According to DFT-HSE06, rhombohedral Pb$_2$MgSnTe$_4$ [R3m, rhombohedral] (+2% biaxial strain in the (11-20) plane) (remark: without LO-TO splitting) has a highest optical phonon frequency at Γ of 202 1/cm.
At the DFT-PBEsol level, CaLaZn4 [F-43m] (remark: without LO-TO splitting) shows a highest optical phonon frequency at Γ of 180 1/cm.
According to DFT-PBEsol, orthorhombic TaW$_3$Mo$_4$ [Pmmm, orthorhombic] (+1.5% biaxial strain in the (100) plane, other dimensions held) (remark: without LO-TO splitting) has a highest optical phonon frequency at Γ of 249 1/cm.
At the DFT-r2SCAN level, rhombohedral Hg$_6$ZnS$_2$Se$_5$ [R3m, rhombohedral] (remark: without LO-TO splitting) shows a highest optical phonon frequency at Γ of 259 1/cm.